First-principles data

Calculations on a neutral interstitial Li atom (Li_i) in ZrHfSi2O8 in I-4m2, No. 119 (36-atom cell, from the pure elements) with WC (remark: doubtful: it includes the strain energy of another functional's geometry) yield a formation energy of 1.4 eV.
Calculations on a neutral vacant As site (VAs) in In4Sb3As in P-43m, No. 215 (32-atom cell, from the pure elements) with r2SCAN (remark: doubtful: it includes the strain energy of another functional's geometry) yield a formation energy of 2.8 eV.